Relaxed structures from a DFT study of HCOO adsorbed on Mo(110) precovered with 2.7 N(CH3)2 per nm²

They can include metastable forms and reference structures, such as a clean host or a free molecule. Learned potentials proposed many of the starting structures, and made any amorphous part.

A slab (C7H19Mo64N3O2), relaxed in rev-vdW-DF2 with the first 32 atoms held:
95
Lattice="10.9074 0 0 -3.6358 10.2836 0 0 0 22.5" pbc="T T F"
Mo 0 0 6
Mo 2.727 0 6
Mo 5.454 0 6
Mo 8.181 0 6
Mo -0.909 2.571 6
Mo 1.818 2.571 6
Mo 4.545 2.571 6
Mo 7.272 2.571 6
Mo -1.818 5.142 6
Mo 0.909 5.142 6
Mo 3.636 5.142 6
Mo 6.363 5.142 6
Mo -2.727 7.713 6
Mo 0 7.713 6
Mo 2.727 7.713 6
Mo 5.454 7.713 6
Mo 0.909 1.285 8.226
Mo 3.636 1.285 8.226
Mo 6.363 1.285 8.226
Mo 9.089 1.285 8.226
Mo 0 3.856 8.226
Mo 2.727 3.856 8.226
Mo 5.454 3.856 8.226
Mo 8.181 3.856 8.226
Mo -0.909 6.427 8.226
Mo 1.818 6.427 8.226
Mo 4.545 6.427 8.226
Mo 7.272 6.427 8.226
Mo -1.818 8.998 8.226
Mo 0.909 8.998 8.226
Mo 3.636 8.998 8.226
Mo 6.363 8.998 8.226
Mo 8.192 0.02 10.416
Mo 0.905 5.115 10.432
Mo 8.183 7.703 10.426
Mo 0.026 0 10.466
Mo 5.462 0.003 10.457
Mo -0.909 2.576 10.477
Mo 1.814 2.584 10.465
Mo 4.546 2.567 10.462
Mo 7.24 2.579 10.46
Mo 3.65 5.142 10.492
Mo 6.34 5.14 10.492
Mo 9.093 5.125 10.47
Mo -0.006 7.72 10.473
Mo 2.734 7.716 10.488
Mo 5.437 7.731 10.461
Mo -0.906 10.275 10.487
Mo 9.056 1.259 12.537
Mo -0.967 6.46 12.528
Mo 6.381 8.998 12.524
Mo 3.694 1.267 12.559
Mo 6.346 1.343 12.602
Mo 2.66 3.862 12.59
Mo 1.801 6.336 12.581
Mo 7.255 6.468 12.552
Mo 3.624 9.042 12.62
Mo 0.852 1.244 12.701
Mo -0.004 3.754 12.695
Mo 5.516 3.894 12.711
Mo 8.21 3.906 12.702
Mo 0.912 8.944 12.727
Mo -1.77 9.026 12.689
Mo 4.497 6.409 12.806
O 1.452 7.613 14.347
N -1.313 3.947 14.448
O 3.795 7.831 14.374
N 5.012 5.074 14.484
C 2.561 8.405 14.541
N -2.307 10.24 14.452
H -1.176 6.104 14.694
H 6.622 9.419 14.744
H 3.274 0.804 14.814
H 3.046 4.239 14.806
H 6.973 5.882 14.801
H 9.409 1.856 14.861
C -1.133 5.151 15.274
C -3.384 9.729 15.316
C 2.407 0.378 15.361
C 9.537 2.818 15.391
C 3.914 4.652 15.366
C 6.078 5.556 15.373
H 2.498 9.033 15.441
H -0.162 5.132 15.801
H -3.039 8.852 15.898
H 10.808 0.22 16.025
H -0.439 2.745 15.987
H 8.965 5.244 16.026
H 3.523 5.506 15.952
H 5.724 6.412 15.979
H -0.84 9.808 15.95
H 2.046 1.157 16.062
H 8.682 2.934 16.087
H 4.256 3.862 16.061
H 6.421 4.751 16.054

A slab (C7H19Mo64N3O2), relaxed in rev-vdW-DF2 with the first 32 atoms held:
95
Lattice="10.9074 0 0 -3.6358 10.2836 0 0 0 22.5" pbc="T T F"
Mo 0 0 6
Mo 2.727 0 6
Mo 5.454 0 6
Mo 8.181 0 6
Mo -0.909 2.571 6
Mo 1.818 2.571 6
Mo 4.545 2.571 6
Mo 7.272 2.571 6
Mo -1.818 5.142 6
Mo 0.909 5.142 6
Mo 3.636 5.142 6
Mo 6.363 5.142 6
Mo -2.727 7.713 6
Mo 0 7.713 6
Mo 2.727 7.713 6
Mo 5.454 7.713 6
Mo 0.909 1.285 8.226
Mo 3.636 1.285 8.226
Mo 6.363 1.285 8.226
Mo 9.089 1.285 8.226
Mo 0 3.856 8.226
Mo 2.727 3.856 8.226
Mo 5.454 3.856 8.226
Mo 8.181 3.856 8.226
Mo -0.909 6.427 8.226
Mo 1.818 6.427 8.226
Mo 4.545 6.427 8.226
Mo 7.272 6.427 8.226
Mo -1.818 8.998 8.226
Mo 0.909 8.998 8.226
Mo 3.636 8.998 8.226
Mo 6.363 8.998 8.226
Mo 5.457 0.003 10.444
Mo 1.829 2.595 10.419
Mo 9.087 5.141 10.441
Mo 5.438 7.703 10.437
Mo 2.743 0.004 10.456
Mo 10.902 0.004 10.497
Mo 4.541 2.581 10.475
Mo 7.289 2.565 10.492
Mo 9.991 2.563 10.505
Mo 0.921 5.131 10.458
Mo 3.635 5.137 10.475
Mo 6.387 5.135 10.456
Mo 0 7.722 10.482
Mo 2.704 7.713 10.466
Mo 8.174 7.719 10.463
Mo 4.559 10.272 10.46
Mo -0.959 6.402 12.547
Mo 4.559 6.444 12.546
Mo 3.664 1.228 12.555
Mo 6.386 1.239 12.56
Mo 0.974 1.294 12.6
Mo 0.065 3.901 12.551
Mo 7.286 6.334 12.578
Mo 3.667 9.016 12.575
Mo 6.281 8.968 12.602
Mo 5.401 3.793 12.7
Mo 8.086 3.82 12.692
Mo 2.727 3.936 12.682
Mo 1.869 6.475 12.7
Mo -1.872 8.952 12.71
Mo 0.833 8.957 12.688
Mo 9.15 1.33 12.827
O 7.635 8.97 14.337
O -0.146 0.971 14.376
N 8.592 2.727 14.485
N 4.034 3.782 14.453
N 1.333 7.723 14.455
C -2.855 10.265 14.516
H 3.93 1.635 14.733
H 6.681 1.835 14.848
H -0.342 3.565 14.759
H 4.219 5.883 14.834
H -0.635 6.887 14.762
H 3.295 8.545 14.808
C 3.87 2.592 15.302
C 9.649 3.3 15.333
C 0.239 7.273 15.331
H 1.426 0.114 15.398
C 7.542 2.263 15.401
C 4.085 4.926 15.377
C 2.382 8.23 15.356
H 2.896 2.611 15.828
H 9.287 4.221 15.826
H -0.151 8.107 15.949
H 2.017 9.101 15.933
H 7.146 3.099 16.013
H 3.147 5.014 15.961
H 0.581 6.463 16.004
H 7.933 1.479 16.079
H 4.675 2.524 16.06
H 9.985 2.58 16.102
H 4.933 4.824 16.082
H 2.71 7.451 16.072

A slab (C7H19Mo64N3O2), relaxed in rev-vdW-DF2 with the first 32 atoms held:
95
Lattice="10.9074 0 0 -3.6358 10.2836 0 0 0 22.5" pbc="T T F"
Mo 0 0 6
Mo 2.727 0 6
Mo 5.454 0 6
Mo 8.181 0 6
Mo -0.909 2.571 6
Mo 1.818 2.571 6
Mo 4.545 2.571 6
Mo 7.272 2.571 6
Mo -1.818 5.142 6
Mo 0.909 5.142 6
Mo 3.636 5.142 6
Mo 6.363 5.142 6
Mo -2.727 7.713 6
Mo 0 7.713 6
Mo 2.727 7.713 6
Mo 5.454 7.713 6
Mo 0.909 1.285 8.226
Mo 3.636 1.285 8.226
Mo 6.363 1.285 8.226
Mo 9.089 1.285 8.226
Mo 0 3.856 8.226
Mo 2.727 3.856 8.226
Mo 5.454 3.856 8.226
Mo 8.181 3.856 8.226
Mo -0.909 6.427 8.226
Mo 1.818 6.427 8.226
Mo 4.545 6.427 8.226
Mo 7.272 6.427 8.226
Mo -1.818 8.998 8.226
Mo 0.909 8.998 8.226
Mo 3.636 8.998 8.226
Mo 6.363 8.998 8.226
Mo 4.545 2.572 10.448
Mo 0.908 5.145 10.441
Mo 8.173 7.72 10.441
Mo 4.529 10.276 10.423
Mo 10.899 0.007 10.492
Mo -0.91 2.586 10.487
Mo 1.809 2.577 10.468
Mo 7.28 2.579 10.484
Mo -1.8 5.137 10.456
Mo 3.651 5.119 10.459
Mo 6.365 5.131 10.49
Mo -0.007 7.728 10.465
Mo 2.728 7.711 10.48
Mo 5.436 7.714 10.471
Mo -0.909 10.273 10.467
Mo 1.838 10.275 10.454
Mo 1.799 6.381 12.55
Mo 7.299 6.454 12.547
Mo 6.393 1.21 12.562
Mo 1.006 1.311 12.647
Mo 3.626 1.341 12.554
Mo 2.813 3.891 12.577
Mo -0.916 6.383 12.558
Mo 6.41 8.993 12.557
Mo 8.987 1.233 12.721
Mo 8.206 3.789 12.729
Mo -0.033 3.869 12.666
Mo 5.484 3.945 12.696
Mo 4.585 6.479 12.707
Mo 0.871 8.942 12.691
Mo 3.555 8.941 12.686
Mo -1.799 9.08 12.698
O 0.34 2.612 14.317
C 9.866 2.492 14.531
N 6.782 3.828 14.455
N 4.142 7.771 14.454
N -0.478 9 14.457
O 9.435 1.217 14.68
H 6.644 1.689 14.747
H 6.137 8.585 14.718
H 3.293 0.846 14.785
H 6.973 5.936 14.811
H -0.594 6.872 14.791
H 2.225 6.899 14.848
C 6.624 2.646 15.317
H 9.513 3.18 15.317
C -0.607 7.835 15.347
C 5.213 8.336 15.291
C -0.433 10.175 15.346
C 6.848 4.982 15.363
C 3.084 7.348 15.385
H 4.883 9.261 15.797
H 5.664 2.689 15.864
H -1.552 7.882 15.922
H -1.358 10.263 15.947
H 7.45 2.558 16.049
H 5.919 5.079 15.96
H 2.693 8.208 15.964
H 0.435 10.112 16.031
H 7.706 4.888 16.06
H 3.466 6.588 16.095
H 5.547 7.608 16.057
H 0.235 7.781 16.065

A slab (C7H19Mo64N3O2), relaxed in rev-vdW-DF2 with the first 32 atoms held:
95
Lattice="10.9074 0 0 -3.6358 10.2836 0 0 0 22.5" pbc="T T F"
Mo 0 0 6
Mo 2.727 0 6
Mo 5.454 0 6
Mo 8.181 0 6
Mo -0.909 2.571 6
Mo 1.818 2.571 6
Mo 4.545 2.571 6
Mo 7.272 2.571 6
Mo -1.818 5.142 6
Mo 0.909 5.142 6
Mo 3.636 5.142 6
Mo 6.363 5.142 6
Mo -2.727 7.713 6
Mo 0 7.713 6
Mo 2.727 7.713 6
Mo 5.454 7.713 6
Mo 0.909 1.285 8.226
Mo 3.636 1.285 8.226
Mo 6.363 1.285 8.226
Mo 9.089 1.285 8.226
Mo 0 3.856 8.226
Mo 2.727 3.856 8.226
Mo 5.454 3.856 8.226
Mo 8.181 3.856 8.226
Mo -0.909 6.427 8.226
Mo 1.818 6.427 8.226
Mo 4.545 6.427 8.226
Mo 7.272 6.427 8.226
Mo -1.818 8.998 8.226
Mo 0.909 8.998 8.226
Mo 3.636 8.998 8.226
Mo 6.363 8.998 8.226
Mo 1.809 2.572 10.441
Mo 0.919 5.113 10.447
Mo 6.391 5.146 10.441
Mo 4.565 10.276 10.439
Mo 4.535 2.593 10.451
Mo 7.272 2.582 10.489
Mo 9.982 2.587 10.467
Mo 3.642 5.139 10.494
Mo 9.082 5.146 10.45
Mo -0.013 7.705 10.463
Mo 2.711 7.719 10.487
Mo 5.435 7.732 10.487
Mo 8.167 7.733 10.472
Mo -0.895 10.269 10.457
Mo 1.824 10.261 10.47
Mo 7.262 10.28 10.48
Mo 3.603 1.299 12.542
Mo 6.367 1.275 12.495
Mo 0.914 1.326 12.551
Mo 0.066 3.902 12.558
Mo -0.933 6.43 12.56
Mo 4.612 6.408 12.568
Mo 7.276 6.367 12.579
Mo 9.142 1.342 12.691
Mo 5.393 3.818 12.719
Mo 8.095 3.835 12.693
Mo 2.744 3.894 12.707
Mo 1.807 6.469 12.66
Mo -1.83 8.928 12.706
Mo 0.823 9.025 12.722
Mo 3.707 9.04 12.714
Mo 6.344 9.123 12.713
O 3.289 7.296 14.097
N 8.626 2.598 14.446
O 2.129 9.226 14.373
N 4.056 3.6 14.484
C 2.036 7.853 14.468
N 7.714 9.009 14.451
H 4.024 1.4 14.589
H 6.686 1.726 14.748
H 0.647 0.843 14.78
H -0.328 3.441 14.792
H 7.485 6.886 14.786
H 4.282 5.628 15.124
C 3.902 2.33 15.207
C 7.544 2.131 15.325
C 9.67 3.119 15.343
C 7.616 7.84 15.34
C -3.082 10.172 15.342
H 1.68 7.486 15.443
C 4.075 4.636 15.537
H 2.922 2.274 15.714
H 7.144 2.958 15.944
H 9.299 3.989 15.915
H -2.372 7.716 15.946
H 7.897 1.322 15.994
H 4.697 2.21 15.971
H 6.748 7.939 16.021
H -2.189 10.086 15.993
H 6.927 10.274 15.983
H 10.005 2.345 16.062
H 3.105 4.678 16.072
H 4.863 4.403 16.279

A slab (C7H19Mo64N3O2), relaxed in rev-vdW-DF2 with the first 32 atoms held:
95
Lattice="10.9074 0 0 -3.6358 10.2836 0 0 0 22.5" pbc="T T F"
Mo 0 0 6
Mo 2.727 0 6
Mo 5.454 0 6
Mo 8.181 0 6
Mo -0.909 2.571 6
Mo 1.818 2.571 6
Mo 4.545 2.571 6
Mo 7.272 2.571 6
Mo -1.818 5.142 6
Mo 0.909 5.142 6
Mo 3.636 5.142 6
Mo 6.363 5.142 6
Mo -2.727 7.713 6
Mo 0 7.713 6
Mo 2.727 7.713 6
Mo 5.454 7.713 6
Mo 0.909 1.285 8.226
Mo 3.636 1.285 8.226
Mo 6.363 1.285 8.226
Mo 9.089 1.285 8.226
Mo 0 3.856 8.226
Mo 2.727 3.856 8.226
Mo 5.454 3.856 8.226
Mo 8.181 3.856 8.226
Mo -0.909 6.427 8.226
Mo 1.818 6.427 8.226
Mo 4.545 6.427 8.226
Mo 7.272 6.427 8.226
Mo -1.818 8.998 8.226
Mo 0.909 8.998 8.226
Mo 3.636 8.998 8.226
Mo 6.363 8.998 8.226
Mo 4.557 2.572 10.435
Mo 0.923 5.14 10.437
Mo -0.014 7.715 10.446
Mo 7.26 10.28 10.44
Mo 2.72 0.002 10.489
Mo -0.902 2.572 10.483
Mo 1.822 2.561 10.486
Mo 7.251 2.578 10.457
Mo -1.81 5.127 10.464
Mo 3.654 5.136 10.464
Mo 6.359 5.143 10.478
Mo -2.728 7.719 10.453
Mo 2.734 7.72 10.483
Mo 5.445 7.734 10.456
Mo 1.809 10.281 10.488
Mo 4.544 10.279 10.46
Mo 9.105 1.228 12.549
Mo 2.695 3.862 12.542
Mo 1.799 6.397 12.549
Mo 6.321 1.363 12.565
Mo -0.894 6.46 12.558
Mo 7.294 6.467 12.555
Mo -1.805 8.979 12.571
Mo 6.309 8.979 12.6
Mo 0.88 1.256 12.711
Mo 3.663 1.285 12.711
Mo -0.028 3.808 12.674
Mo 5.536 3.9 12.691
Mo 8.204 3.927 12.687
Mo 4.507 6.388 12.703
Mo 3.638 8.896 12.697
Mo 0.918 9.048 12.689
N 9.544 3.842 14.444
N 2.291 9.024 14.437
N 4.949 5.096 14.452
H 6.085 0.882 14.73
H 9.41 1.705 14.745
H 2.948 4.31 14.711
O 1.154 1.093 14.818
O 3.385 1.375 14.822
H -1.222 5.962 14.81
H 2.08 6.919 14.804
H 6.878 5.94 14.851
C 9.42 2.661 15.314
C 3.863 4.573 15.293
C 2.447 10.207 15.299
C 2.269 1.224 15.405
C -1.234 4.993 15.353
C 6.008 5.514 15.386
C 2.214 7.875 15.351
H 4.186 3.668 15.839
H 8.486 2.71 15.905
H -0.301 4.923 15.943
H 3.141 7.774 15.949
H 3.395 10.153 15.865
H 5.238 0.02 16.006
H -0.628 2.574 16.004
H 6.378 4.655 15.981
H 3.525 5.331 16.027
H 1.354 7.982 16.042
H 8.821 5.05 16.058
H 5.633 6.29 16.082
H 2.27 1.197 16.511
